{"compound": "ordered Si0.5Ge0.125Sn0.375", "space_group": "No. 25", "method": "LDA", "V/N [Å3/atom]": 25.0}
{"compound": "Na3HgF6", "space_group": "No. 146", "system": "under an applied pressure of 4 GPa", "method": "HSE06", "V/N [Å3/atom]": 13.5}